rhombohedral PuAg3Cl6 [R-3]
functional: r2SCAN+rVV10 shifted to the HSE06 gap
static refractive index n(0): 1.85
electronic contribution to the dielectric constant: 3.42
index of refraction at 589 nm: 1.88
optical anisotropy Δn in the long-wavelength limit: 0.032
refractive-index anisotropy at 589 nm: 0.037
Abbe number V_d: 38

Sr4SbP2 [I-42d]
functional: r2SCAN+rVV10
R(450 nm): 36 %
R(550 nm): 23 %
R(633 nm): 17 %
R(650 nm): 16 %

rhombohedral Zn2Cu15Ba2 [R-3m]
functional: r2SCAN meta-GGA
enthalpy of formation: 0.02 eV/atom

rhombohedral Cu2PtBa [R3m]
functional: r2SCAN meta-GGA
total DOS at the Fermi energy calculated with SOC: 0.46 per eV per atom

Y2CoZn2 [C2/m]
functional: r2SCAN meta-GGA
logarithmic derivative of the magnetic moment with respect to volume: 1.59
bulk modulus (K): 68.8 GPa

monoclinic Li2B2Se5 [C2/c]
functional: r2SCAN meta-GGA
b-axis hole effective mass: 0.70 m0
effective mass of holes at an angle of 7° to [101]: 0.91 m0
effective mass of holes at an angle of 16° to [10−1]: 2.0 m0

tetragonal Mn2Sr3O6 [I4/mmm]
functional: r2SCAN+U
magnetic moment per atom: 0.00 μB per atom

orthorhombic Ni2La3Si3 [Cmcm]
functional: r2SCAN meta-GGA
PDOS(E_F) of lanthanum 5d orbitals per eV per atom of La: 0.56
PDOS(E_F) of lanthanum 4f orbitals per eV per atom of La: 0.071
PDOS(E_F) of nickel 3d orbitals per eV per atom of Ni: 0.42
PDOS(E_F) of silicon 3p orbitals per eV per atom of Si: 0.30

monoclinic SbAs2 [C2/m]
functional: r2SCAN+rVV10
mean imaginary part of the interband dielectric function from 800 to 2500 nm: 38

Sr(AsF6)(BF4) [Pnma]
functional: r2SCAN meta-GGA
conduction-band effective mass: 1.30 m0

Pd5Cu2Ga [Pbam]
functional: r2SCAN meta-GGA
average net Bader charge per Pd atom: -0.25 e
average net Bader charge per Cu atom: 0.27 e
average net Bader charge per Ga atom: 0.72 e

orthorhombic Ga7Ag5Ca [Imm2]
functional: r2SCAN meta-GGA
mean atomic volume: 18.2 Å^3/atom

Ba2Mg3AlGe4 [P-4m2]
functional: r2SCAN meta-GGA
PDOS(E_F) of barium 5d orbitals per eV per atom of Ba: 0.15
PDOS(E_F) of aluminum 3p orbitals per eV per atom of Al: 0.16
PDOS(E_F) of germanium 4s orbitals per eV per atom of Ge: 0.028
PDOS(E_F) of germanium 4p orbitals per eV per atom of Ge: 0.18

orthorhombic Zn2Au2Pt [Cmmm]
functional: r2SCAN meta-GGA
real permittivity ε′ at 633 nm: -9.9
imaginary relative permittivity (2nk) at 633 nm: 13

TiNi3-type ThPd3 [P63/mmc]
functional: r2SCAN meta-GGA
imaginary part of the dielectric constant due to interband transitions at 3 eV: 22
imaginary part of the dielectric constant due to interband transitions at 5 eV: 14

monoclinic Zn9Pd3Ba [C2/m]
functional: r2SCAN meta-GGA
average net Bader charge per Ba atom: 1.20 e
average net Bader charge per Pd atom: -0.66 e
average net Bader charge per Zn atom: 0.09 e

tetragonal ZrCaAs [I4/mmm]
functional: r2SCAN meta-GGA
imaginary part of the dielectric constant due to interband transitions at 3 eV: 8.5
imaginary part of the dielectric constant due to interband transitions at 5 eV: 8.1

trigonal OsCuF6 [P-31c]
functional: HSE06 hybrid DFT
calculated electronic band gap: 0.48 eV

LaCr2P2 [I4/mmm]
functional: r2SCAN meta-GGA
lanthanum electric field gradient (V_zz): -3.54 ×10²¹ V/m²
EFG asymmetry (La): 0.00
absolute value of the nuclear quadrupole coupling constant of lanthanum: 17.6 MHz
frequency of the uppermost La NQR line: 3.78 MHz
chromium electric field gradient (V_zz): 2.68 ×10²¹ V/m²
EFG asymmetry (Cr): 0.00

orthorhombic cobalt tellurite [Pnma]
functional: r2SCAN+U
enthalpy of formation: -1.21 eV/atom

Ba5Bi2O2 [C2/m]
functional: r2SCAN+rVV10
second-order elastic constant C46: 6.3 GPa

orthorhombic Ir5Zr3 [Cmmm]
functional: r2SCAN meta-GGA
PDOS(E_F) of zirconium 4d orbitals per eV per atom of Zr: 0.25
PDOS(E_F) of iridium 5d orbitals per eV per atom of Ir: 0.42

monoclinic Ge3As2P [C2/m]
functional: r2SCAN+rVV10
second-order elastic constant C11: 41.7 GPa
second-order elastic constant C12: 31.3 GPa
second-order elastic constant C13: 17.8 GPa
second-order elastic constant C22: 144 GPa
second-order elastic constant C23: 13.7 GPa
second-order elastic constant C33: 99.4 GPa

Sr2Pt5Ag5 [Pmmm]
functional: r2SCAN meta-GGA
bare plasma frequency ω_pl: 4.15 eV
root-mean-square Fermi velocity: 6.40 ×10⁵ m/s
ρ_0 × λ: 19.1 ×10⁻¹⁶ Ω m²
lowest Drude plasma frequency: 3.87 eV
maximum plasma frequency: 4.30 eV
product of bulk resistivity and mean free path (ρ_0λ) along the optimal axis: 18.0 ×10⁻¹⁶ Ω m²

monoclinic EuCuC2O6 [C2/c]
functional: r2SCAN+U
average net Bader charge per Eu atom: 2.06 e
average net Bader charge per Cu atom: 0.95 e
average net Bader charge per C atom: 2.37 e
average net Bader charge per O atom: -1.29 e

monoclinic NbCaSr2O6 [C2/m]
functional: r2SCAN meta-GGA
calculated VBM-to-CBM gap of the insulating spin channel: 4.46 eV

tetragonal MnCr3 [P4/mmm]
functional: r2SCAN meta-GGA
manganese electric field gradient (V_zz): 0.49 ×10²¹ V/m²
EFG asymmetry (Mn): 0.00
absolute value of the nuclear quadrupole coupling constant of manganese: 3.92 MHz
frequency of the uppermost Mn NQR line: 1.18 MHz

Sc6Hf2Zr [P-6m2]
functional: r2SCAN meta-GGA
mean atomic volume: 24.2 Å^3/atom

monoclinic PuLaO5 [C2/c]
functional: r2SCAN meta-GGA
energy separation to the next valence band of the same spin: 0.00 eV

monoclinic NbInCoS3 [P21/m]
functional: r2SCAN meta-GGA
maximum integrated spin magnetization within an atomic sphere: 1.48 μ_B

rhombohedral In2Ag2Mg2La [R-3m]
functional: r2SCAN meta-GGA
wavelength of the reflectance dip: 720 nm
reflectance at the dip minimum: 47 %

BaSrB2O5 [P21/c]
functional: r2SCAN shifted to the HSE06 gap
photon energy at which the direct absorption coefficient reaches 1 μm⁻¹: 6.60 eV
calculated optical absorption onset relative to E_g: 0.55 eV
photon energy at which the direct absorption coefficient reaches 10 μm⁻¹: 7.48 eV
589 nm absorption coefficient due to k-conserving transitions: 0.00 per μm
ideal solar cell efficiency for a 0.5 μm thick absorber with direct absorption only: 0.0 %